First-principles data

A two-dimensional crystal of Pb₄SeS₃ was studied in PBEsol (remark: doubtful), where its IP equals 4.39 eV.

As at the Sn position (next to 4 Sn) in Sn₂Si [Imma] (1 in 20) was studied in r2SCAN, where its substitutional energy equals 0.02 eV.

Al₇InP₃As₂Sb₃ [Pm] was studied in r2SCAN, where its direction-averaged hole mass mh (harmonic mean) equals 0.251 m₀ and its formation energy referenced to the Pm phases of In₈P₃As₂Sb₃ and Al₈P₃As₂Sb₃ equals 13.38 meV/atom.

Within PBEsol, Ge at the Al position (site 1 of 4) in Mo₃Al₈ [C2/m] (1 in 24) is found to have an average DOS within approximately ±0.4 eV of the Fermi level of 0.234 states/eV per atom.

A two-dimensional crystal of MnPtSeS₃ was studied in HSEsol (remark: doubtful), where its IP equals 6.51 eV.

Within LDA, Mg at the Si position (site 2 of 5) in SnSi₅ [P3m1] (1 in 20) is found to have a substitutional energy of 1.50 eV.

Within PBE, a CoAl₆(010) slab [Immm] (5.6 Å film) is found to have an average nearest-neighbor distance of 2.569 angstrom, a distance between the top and bottom atomic planes of the slab of 4.293 angstrom and a min. internuclear distance of 2.415 angstrom.

Within PBE+D3(BJ), the (010) surface of In4AlAs2Sb3 [Cm] (4.5 Å film) is found to have an EA of 3.42 eV.